Calculated properties

Pt8Ga intermetallic (No. 139) by r²SCAN => ρ 19.90 g/cc, E_coh 5.57 eV per atom, DOS at the Fermi level 1.002 per eV per atom